crystal, symmetry, theory, result
double perovskite OsNiCa₂O₆, -, r2SCAN+U, quadrupole coupling size (Ni) 4.95 MHz; highest NQR line (Ni) 2.64 MHz
La-Pd-In compound LaPd₂In₃, "P6/mmm, no. 191", DFT (r2SCAN), quadrupole coupling size (Pd) 17.4 MHz; highest NQR line (Pd) 5.22 MHz; field gradient Vzz (In) -9.69 ×10²¹ V/m²; field gradient's asymmetry (In) 0.07; quadrupole coupling size (In) 181 MHz; highest NQR line (In) 30.1 MHz
Cs₂KLuSb₂ (cesium potassium lutetium antimonide), "Ibam, no. 72", r2SCAN+rVV10, quadrupole coupling size (K) 4.04 MHz; highest NQR line (K) 2.06 MHz; field gradient Vzz (Lu) -9.61 ×10²¹ V/m²; field gradient's asymmetry (Lu) 0.01; quadrupole coupling size (Lu) 811 MHz; highest NQR line (Lu) 174 MHz
Ba-Co-In compound BaCoIn₆, "P4/mmm, no. 123", DFT (r2SCAN), quadrupole coupling size (Co) 65.3 MHz; highest NQR line (Co) 14.0 MHz
fresnoite (TiBa₂Si₂O₈), -, DFT (r2SCAN), quadrupole coupling size (Ti) 8.04 MHz; highest NQR line (Ti) 1.72 MHz; field gradient Vzz (Si) 2.99 ×10²¹ V/m²; field gradient's asymmetry (Si) 0.99
Mg2Pd2AgZn5, P4/mbm, DFT (r2SCAN), quadrupole coupling size (Pd) 71.1 MHz; highest NQR line (Pd) 21.3 MHz; field gradient Vzz (Ag) -2.12 ×10²¹ V/m²; field gradient's asymmetry (Ag) 0.00
V₂AlN (vanadium aluminum nitride), "P6₃/mmc, no. 194", DFT (r2SCAN), quadrupole coupling size (Al) 12.9 MHz; highest NQR line (Al) 3.88 MHz; field gradient Vzz (N) 0.35 ×10²¹ V/m²; field gradient's asymmetry (N) 0.44; quadrupole coupling size (N) 0.175 MHz; highest NQR line (N) 0.150 MHz
V-Cu-Zn compound VCuZn₂, "P4/mmm, no. 123", DFT (r2SCAN), quadrupole coupling size (Cu) 12.9 MHz; highest NQR line (Cu) 6.43 MHz; field gradient Vzz (Zn) -1.81 ×10²¹ V/m²; field gradient's asymmetry (Zn) 0.00; quadrupole coupling size (Zn) 5.35 MHz; highest NQR line (Zn) 1.60 MHz
Sc₆MoO₁₂ (scandium molybdenum oxide), "R3̄, no. 148", DFT (r2SCAN), quadrupole coupling size (Mo) 2.63 MHz; highest NQR line (Mo) 0.790 MHz
Tl2MnGeBr6, R-3, r2SCAN+U+rVV10, quadrupole coupling size (Br) 159 MHz; highest NQR line (Br) 79.9 MHz
GdMo4C4, I4/m, DFT (r2SCAN), quadrupole coupling size (Mo) 3.50 MHz; highest NQR line (Mo) 0.982 MHz; field gradient Vzz (C) -1.10 ×10²¹ V/m²; field gradient's asymmetry (C) 0.73
RbScSnTe3, P21/m, r2SCAN+rVV10, quadrupole coupling size (Sc) 3.59 MHz; highest NQR line (Sc) 0.738 MHz; field gradient Vzz (Sn) -8.34 ×10²¹ V/m²; field gradient's asymmetry (Sn) 0.41
Ra3MnThS6, R-3c, r2SCAN+rVV10, quadrupole coupling size (S) 2.63 MHz; highest NQR line (S) 1.36 MHz
BaCo₂N₂ (barium cobalt nitride), "I4/mcm, no. 140", DFT (r2SCAN), quadrupole coupling size (Co) 35.9 MHz; highest NQR line (Co) 7.57 MHz; field gradient Vzz (N) 2.73 ×10²¹ V/m²; field gradient's asymmetry (N) 0.97; quadrupole coupling size (N) 1.35 MHz; highest NQR line (N) 1.34 MHz
Ba₂Au₄Ga₃Sb (barium gold gallium antimonide), "P4̄m2, no. 115", DFT (r2SCAN), quadrupole coupling size (Sb) 177 MHz; highest NQR line (Sb) 53.1 MHz
Li2MgGeS4, Pmn21, DFT (r2SCAN), quadrupole coupling size (Mg) 1.95 MHz; highest NQR line (Mg) 0.586 MHz; field gradient Vzz (Ge) 0.44 ×10²¹ V/m²; field gradient's asymmetry (Ge) 0.59; quadrupole coupling size (Ge) 2.08 MHz; highest NQR line (Ge) 0.338 MHz
Cr-Co-Ni compound CrCo₃Ni, "P1̄, no. 2", DFT (r2SCAN), quadrupole coupling size (Ni) 4.64 MHz; highest NQR line (Ni) 2.32 MHz
CaLaCu₂O₅ (calcium lanthanum copper oxide), "P4/mmm, no. 123", DFT (r2SCAN), quadrupole coupling size (La) 7.54 MHz; highest NQR line (La) 1.62 MHz; field gradient Vzz (Cu) -1.54 ×10²¹ V/m²; field gradient's asymmetry (Cu) 0.00; quadrupole coupling size (Cu) 8.18 MHz; highest NQR line (Cu) 4.09 MHz
CaLa₂Te₄ (calcium lanthanum telluride), "I4̄2d, no. 122", r2SCAN+rVV10, quadrupole coupling size (La) 26.7 MHz; highest NQR line (La) 5.71 MHz; field gradient Vzz (Te) -4.91 ×10²¹ V/m²; field gradient's asymmetry (Te) 0.19
CaGaNpCl₆ (calcium gallium neptunium chloride), "P3̄1c, no. 163", r2SCAN+U, quadrupole coupling size (Ga) 1.06 MHz; highest NQR line (Ga) 0.529 MHz; field gradient Vzz (Cl) -3.96 ×10²¹ V/m²; field gradient's asymmetry (Cl) 0.53; quadrupole coupling size (Cl) 7.83 MHz; highest NQR line (Cl) 4.10 MHz
La-Mg-Al compound La₄MgAl₂, "R3̄m, no. 166", DFT (r2SCAN), quadrupole coupling size (Al) 0.955 MHz; highest NQR line (Al) 0.286 MHz
Sc₂Ru₅InSi₂ (scandium ruthenium indium silicide), "P4/mbm, no. 127", DFT (r2SCAN), quadrupole coupling size (In) 94.3 MHz; highest NQR line (In) 15.7 MHz; field gradient Vzz (Si) 1.11 ×10²¹ V/m²; field gradient's asymmetry (Si) 0.17
Hf-Ti-Mn-In compound HfTiMnIn, "P4mm, no. 99", DFT (r2SCAN), quadrupole coupling size (Ti) 12.3 MHz; highest NQR line (Ti) 2.65 MHz; field gradient Vzz (Mn) 2.52 ×10²¹ V/m²; field gradient's asymmetry (Mn) 0.00; quadrupole coupling size (Mn) 20.1 MHz; highest NQR line (Mn) 6.03 MHz
Ca-Cu-Zn compound Ca₂Cu₂Zn₃, "C2/m, no. 12", DFT (r2SCAN), quadrupole coupling size (Cu) 26.5 MHz; highest NQR line (Cu) 13.4 MHz
Ba-Ni-In compound Ba₂Ni₂In₃, "C2/m, no. 12", DFT (r2SCAN), quadrupole coupling size (Ni) 8.73 MHz; highest NQR line (Ni) 4.57 MHz
ScZr2Ni3Al3, Amm2, DFT (r2SCAN), quadrupole coupling size (Zr) 15.2 MHz; highest NQR line (Zr) 4.34 MHz
Zr-Cu-Zn compound ZrCu₂Zn₃, "P6/mmm, no. 191", DFT (r2SCAN), quadrupole coupling size (Cu) 16.1 MHz; highest NQR line (Cu) 8.03 MHz; field gradient Vzz (Zn) -2.55 ×10²¹ V/m²; field gradient's asymmetry (Zn) 0.95; quadrupole coupling size (Zn) 7.53 MHz; highest NQR line (Zn) 2.01 MHz
Hf-Au-In compound Hf₂AuIn, "P4/mmm, no. 123", DFT (r2SCAN), quadrupole coupling size (In) 259 MHz; highest NQR line (In) 43.2 MHz
geikielite (MgTiO3), R-3, DFT (r2SCAN), quadrupole coupling size (Ti) 17.8 MHz; highest NQR line (Ti) 3.82 MHz; field gradient Vzz (O) -1.89 ×10²¹ V/m²; field gradient's asymmetry (O) 0.68; quadrupole coupling size (O) 1.17 MHz; highest NQR line (O) 0.326 MHz
SrPd3Sb, Imma, DFT (r2SCAN), quadrupole coupling size (Sb) 158 MHz; highest NQR line (Sb) 46.8 MHz
SrMgSi (strontium magnesium silicide), "Pnma, no. 62", DFT (r2SCAN), quadrupole coupling size (Mg) 3.41 MHz; highest NQR line (Mg) 1.02 MHz; field gradient Vzz (Si) 2.10 ×10²¹ V/m²; field gradient's asymmetry (Si) 0.40
ZnSbAsO₆, "P3̄1c, no. 163", DFT (r2SCAN), quadrupole coupling size (Sb) 93.4 MHz; highest NQR line (Sb) 28.0 MHz; field gradient Vzz (As) 2.02 ×10²¹ V/m²; field gradient's asymmetry (As) 0.00; quadrupole coupling size (As) 15.2 MHz; highest NQR line (As) 7.59 MHz